Calculated properties

r2SCAN+rVV10 gives initially bare NiAl(110), after adsorbing 1.1 S per nm² (0.92 nm² cell) a number of severed backbonds in the slab cell of 0.0.
HSE06 predicts that a titanium dopant on a gallium site (TiGa) in wurtzite gallium mononitride (No. 186) (most stable geometry for each charge state) (remark: not checked against measurements) has an algebraically smallest eigenvalue of P$_{ij}$, the elastic dipole tensor, in the +1 charge state with E$_{F}$ at the valence-band edge (positive if the crystal expands) of -0.7 eV, a median eigenvalue of P$_{ij}$ for q = +1 and E$_{F}$ = E$_{v}$ (positive = lattice expansion) of 3.6 eV and a highest principal component of the elastic dipole tensor, P$_{max}$ (charge state +1, Fermi level at the valence band maximum, positive for expansion of the host) of 3.6 eV.
RPBE//r2SCAN+rVV10 gives the reaction H2O(g) → O(surface) + H2(g) on bare Rh(100) following oxygen adsorption, 0.9 × 10¹⁴ cm⁻² O added (surface unit cell of 1.15 nm²) (remark: r2SCAN+rVV10 missed its lab check) a coverage-averaged reaction energy, 0 → this coverage of 0.67 eV.
r2SCAN+rVV10 predicts that the reaction Al-N + H2O → Al-OH + H-N of one molecule with one Al-N bond in AlN glass (bare site, one typical 1.87 Å bond, target Al with 4 N neighbors, leaving N with 3 Al neighbors, angles to the bond 110° and 114°) (remark: a learned potential made the glass) has a q$_{Bader}$(attacked Al) of 2.41 e and a QTAIM charge of the leaving N atom of -2.34 e.